[CCSD(T)//PBE0-D3(BJ)] gas-phase reaction SiMe3(NCO) → SiMe3 + NCO (remark: not checked against measurements): bond dissociation energy at 298 K (as an enthalpy) = 518.4 kJ/mol
[DD-PBE0 on HSE06 geometries] theta-aluminum oxide, (V(Al)–V(O)) defect complex, charge +1, spin 1, on the Al site with 4 O at a mean 1.77 Å and the O site with 3 Al at a mean 1.83 Å, about C1 symmetry, nucleus: Al with 6 O at 1.82 to 1.95 Å, part of the defect, 3.57 Å from the atom with the most spin (remark: the isotropic part lacks core polarization): isotropic component of the aluminum-27 hyperfine interaction = -13.8 MHz, ²⁷Al dipolar hyperfine coupling b (A_∥ = a_iso + 2b) = 0.41 MHz
[ωB97M-V//ωB97X-D3(BJ)] gas-phase Cl atom loss from BCl⁺ to form B⁺ (remark: not checked against measurements): ΔE_diss(0 K) = 3.65 eV
[RPBE//rev-vdW-DF2] surface reaction cyclo[CH(CH2CH3)CH2CH2CH2CH2]* → cyclo[C(CH2CH3)CH2CH2CH2CH2]* + H* on a CsCl-type RuSi(110) surface terminated by both Ru and Si (remark: the reactant is unbound in this method, so this means little): activation energy from the adsorbed reactant = 1.78 eV
[DD-PBE0 on HSE06 geometries] diamond cubic Si (space group Fd-3m), N on Si's site next to Sn on Si's site, charge 0, spin 1/2, about C3v symmetry, nucleus: Si with 4 Si at 2.35 to 2.36 Å, 6.0 Å from the atom with the most spin, mean of 3 alike (remark: the isotropic part lacks core polarization): ²⁹Si Fermi contact term = -19.2 MHz, anisotropic ²⁹Si hyperfine constant b (A∥ = a + 2b) = -1.50 MHz
[r²SCAN ΔSCF on r²SCAN+rVV10 geometries] bare W(110), C atom (in CH3S; bonded to 3 H and S) of reacted MeSH (split into CH3S (on W) and H (on W)), coverage 0.88 per nm² (remark: not checked against measurements; other products may be lower): core-level C 1s binding-energy shift (relative to C bonded to 3 H and S in gaseous MeSH, after adding the adsorbate-free surface's work function) = -1.84 eV, initial-state part of the C 1s shift (relative to C bonded to 3 H and S in gaseous MeSH, after adding the adsorbate-free surface's work function) = 1.34 eV, final-state (screening) part of the C 1s shift (relative to C bonded to 3 H and S in gaseous MeSH, after adding the adsorbate-free surface's work function) = -3.18 eV
[HSE06-D3(BJ)//r²SCAN+rVV10] OH-terminated amorphous SiO2 (4.1 OH nm⁻²), reaction O-H* + Hf(NMe2)4 → O-Hf(NMe2)3* + HNMe2 (Hf(NMe2)4 = tetrakis(dimethylamido)hafnium) at a full inhibitor layer of trimethoxy(propyl)silane (bound by Si(nPr)(OMe)3 + H* → SiC5H13O2* + CH4O; 2.8 per nm²), 1.45 nm² cell (remark: not checked against measurements; one patch of a glass that a learned potential made; the slab has a lower form): ΔE_rxn (separated reactants → separated products) = 0.60 eV
[DFT (r2SCAN)] amorphous InGaZnO4 with a low mass density of 4.75 g cm⁻³, O atom (bonded to 1 Ga and 2 Zn; 3.67 Å from the defect) at interstitial H (charge -1; as a hydroxyl; nearest metals Zn at 2.5 Å, In at 2.9 Å, Ga at 3.3 Å, Ga at 3.4 Å and Zn at 3.6 Å) (remark: such values missed their lab check; a learned potential made the glass; it may ionize in a larger cell; metals trap two of the electrons, and in HSE06 such forms are almost never as stable as charge +1): oxygen-17 quadrupolar coupling C_Q = 4.49 MHz, quadrupolar asymmetry = 0.55
[RPBE on rescaled rev-vdW-DF2 geometries] O_Nb in NbSi2(10-12) (Si-terminated, site depth 0.7 Å), O relaxes off the site (remark: the same calculation in rev-vdW-DF2 missed its lab check on pure metals; a host atom moved far off its site; metastable, as the impurity lies lower away from the site): energy to replace one niobium atom with oxygen, using gaseous H2O minus H2 as the source and solid niobium as the sink = 2.18 eV, segregation energy E_seg with respect to the same type of site at a depth of 4.1 Å (negative if this site is favoured) = -2.32 eV
[PW6B95-D3(BJ)//ωB97X-D3(BJ)] abstraction reaction SiF4 + CH3 → SiF3 + CH3F in the gas phase (remark: the same calculation in ωB97M-V missed its lab check on activation energies): 298 K activation enthalpy for the doublet channel measured from the separated-reactant asymptote = 254.9 kJ/mol
[harmonic transition-state theory on optB88-vdW//rev-vdW-DF2] reaction Cu(dmap)* + O* → Cu(CH3N(CH3)CH2C(CH3)O)* + OH* on Cu(111), dmap: 1-dimethylamino-2-propoxide (remark: the same calculation in rev-vdW-DF2 missed its lab check on barriers): log₁₀(k_1/s⁻¹), forward step, per site with θ = 1 for each adsorbed reactant, T = 200 °C = 3.9, log₁₀(k_1/s⁻¹), forward step, per site with θ = 1 for each adsorbed reactant, T = 300 °C = 5.5, log₁₀(k_1/s⁻¹), forward step, per site with θ = 1 for each adsorbed reactant, T = 400 °C = 6.7, log10(k_rev/s⁻¹) at 300 °C, per site at unit coverages = 1.5
[DFT-LDA] rutile TiO2 with 2 Al_Ti and 1 V_O per 8-f.u. cell, lowest arrangement found, (110) film strained 50% of the way to the lattice of RuO2, space group Cm, the ideal rutile cell's axes a ≤ b, single domain at 0 K and fixed strain (remark: the same calculation in r2SCAN+rVV10 missed its lab check; undoped rutile TiO2 comes out much too soft): effective out-of-plane k value over ±1 MV/cm = 34.6, electric-field-induced polarisation at 1 MV/cm along the stiffer of the two film-normal directions = 2.77 μC cm⁻², volumetric energy storage density (ESD) at 1 MV/cm across the film thickness in the stiffer bias polarity = 1.36 J/cm³
[DFT (r2SCAN)] Cl-doped SnO2 (P42/mnm, 1.04% of O sites substituted, 5.7×10²⁰ cm⁻³), periodic array of neutral dopants, at the undoped r2SCAN lattice, site symmetry mm2, no spin-orbit coupling (remark: not checked against measurements; another form is close in energy, and other methods may prefer it): rigid-band Fermi level above the CBM of the pristine host at the same electron density = 0.899 eV, Fermi-level DOS of the undoped crystal in the rigid-band approximation (RBA) at the same electron density n = 1.2e+21 per eV per cm³
[r²SCAN-D4//PBE0-D3(BJ)] gas-phase reaction HfF4(py) → HfF4 + pyridine, py: pyridine (remark: not checked against measurements): bond dissociation energy at 298 K (as an enthalpy) = 105.7 kJ/mol
[DFT (r2SCAN)] gallium(III) arsenide (GaAs) (space group F-43m, #216), ordered alloy formed by replacing 1 out of every 8 Ga atoms with Cd, neutral Ga7CdAs8 cell of symmetry F-43m, in tension along [111], other stresses relaxed: transverse strain along [1-10] at 1% tensile strain = -0.3 %, transverse strain along [1-10] at 2.5% tensile strain = -0.6 %, transverse strain along [1-10] at 5% tensile strain = -1.2 %, transverse strain along [1-10] at 7.5% tensile strain = -1.6 %, transverse strain along [1-10] at 10% tensile strain = -1.9 %, transverse strain along [1-10] at 12.5% tensile strain = -2.1 %
[HSE06 on r²SCAN geometries] amorphous oxide of Ga and Zn in the atomic ratio 1:2, H atom (neighbours Zn at 1.71 Å (which has 3 O), Zn at 1.75 Å (3 O); nearest O at 2.94 and 3.08 Å) at an O vacancy holding one H (charge +1; as H on metal; the missing O was bonded to 4 Zn; nearest metals Zn at 1.8 Å, Zn at 2.0 Å, Zn at 2.5 Å, Zn at 3.0 Å and Ga at 3.0 Å) (remark: such values missed their lab check, which had only other elements; a learned potential made the glass): ²H quadrupole coupling constant C_Q = 0.061 MHz, quadrupolar asymmetry = 0.25
[rev-vdW-DF2] CHNCH(ads) on Ir(111): Bader net charge Q_ads = -0.26 e, ΔΦ (after minus before adsorption) at one adsorbate per 1.03 nm² = -0.09 eV, wavenumber of the stiffest harmonic adsorbate mode = 3019 cm^-1
[r²SCAN-D4//ωB97X-D3(BJ)] gas-phase dissociative electron attachment e⁻ + Rh(EtCp)(cod) → Rh(EtCp)⁻ + cod, cod: 1,5-cyclooctadiene (remark: not checked against measurements): thermodynamic threshold energy at 0 K = 3.18 eV
[LAK on r²SCAN geometries] SiGe:Bi (F-43m, [Bi] = 1.5×10²¹ cm⁻³, 6.25% of the Ge sublattice), ordered alloy, periodic array of neutral dopants, at the undoped r2SCAN lattice, no spin-orbit coupling (remark: the same calculation in HSE06 missed its lab check; the sampled k-points may miss some valleys): optical effective mass of the undoped host with the same number of electrons added in a jellium background = 0.406 m₀, unscreened plasma frequency of the undoped host with the same number of electrons in a jellium background = 2.23 eV
[r²SCAN with HSE06 band edges + a polaron self-interaction correction] HZO (HfZrO4) (space group Cmmm, #65), C(Hf) center (remark: the carriers may be the host's own; a charge may not be stable; the host's gap may be too narrow; the carriers probably lie mostly on the host's atoms): (+/4+) thermodynamic transition level above the valence band edge = 0.74 eV, (+/4+) thermodynamic transition level below the conduction band edge = 4.56 eV
[transition-state theory on rev-vdW-DF2//r²SCAN+rVV10] pristine Ru(0001), bis(ethylcyclopentadienyl)ruthenium adsorbed on a full inhibitor layer of isopropanol (bound by iPrOH → C3H7O* + ½ H2; 3.8 per nm²), 1.57 nm² cell, gas at 10 Pa (remark: not checked against measurements; with estimated vibrations): base-10 logarithm of the equilibrium fractional coverage of the intact adsorbate at 250 °C, without reactions = -10.0
[DFT (r2SCAN)] amorphous Ga-Zn oxide (Ga:Zn = 1:1), Zn atom (neighbours O at 1.88, 1.96 and 2.08 Å; nearest metal Ga at 2.58 Å; 2.09 Å from the defect) at an O vacancy (charge +1; the missing O was bonded to 2 Ga and 1 Zn; nearest metals Ga at 1.5 Å, Ga at 2.0 Å, Zn at 2.1 Å, Ga at 3.3 Å and Ga at 3.4 Å) (remark: a learned potential made the glass; this form is never the stable one in HSE06): s-channel spin population in the atom's projector augmented-wave sphere = 0.048 electrons, on-site p spin magnetisation within the PAW radius = 0.060 electrons, d contribution to the atomic spin moment inside the PAW sphere = 0.020 electrons
[ωB97M-V//ωB97X-D3(BJ)] gas-phase dissociation InH2Ph⁻ → InH2 + Ph⁻ (remark: not checked against measurements): ΔE_diss(0 K) = 2.73 eV
[vdW-DF-cx] the Si-terminated fluorite CoSi2(111) / one sheet of h-BN / Si-terminated fluorite CoSi2(111) junction, listed from the bottom up, matched at 4:9:4 surface cells, close-packed rows parallel, the two leads twinned, taking the sheet's zigzag rows (remark: the same calculation in r2SCAN missed its lab check; an idealized interface): work of adhesion (between the h-BN and the upper CoSi2) = 0.38 J/m²